Calculated properties

Formula, System, Theory, Remark, Optical m* for p-type carriers [m₀], Plasma energy E_p without background dielectric screening [eV]
Si3Ge (space group P-4m2) in which Ga replaces 1.56% of the Ge atoms (1.9×10²⁰ cm⁻³), "ordered-alloy model without spin-orbit coupling, periodic arrangement of neutral dopant atoms, undoped bulk r2SCAN cell dimensions", r2SCAN, the same calculation in HSE06 missed its lab check, 0.318, 0.903
2H-WS2 (P63/mmc) with V on 3.12% of the W sites (5.7×10²⁰ cm⁻³), "bulk layered crystal, periodic array of neutral dopants, at the undoped r2SCAN+rVV10 lattice, no spin-orbit coupling", HSE06 on r²SCAN+rVV10 geometries, this method missed its lab check, 0.705, 1.06
V-doped 2H-MoTe2 (P63/mmc) with 3.12% of Mo sites substituted (4.1×10²⁰ cm⁻³), "bulk layered compound, periodic impurities in the neutral charge state, lattice vectors from r2SCAN+rVV10 before doping, SOC off", r²SCAN on r²SCAN+rVV10 geometries, "the same calculation in HSE06 missed its lab check; the mass is rough, as the band is strongly mixed; the sampled k-points may miss some valleys", 1.37, 0.639
BP (F-43m) with Ge on 6.25% of the P sites (2.7×10²¹ cm⁻³), "periodic array of neutral dopants, at the undoped r2SCAN lattice, no spin-orbit coupling", LAK on r²SCAN geometries, the same calculation in HSE06 missed its lab check, 0.462, 2.83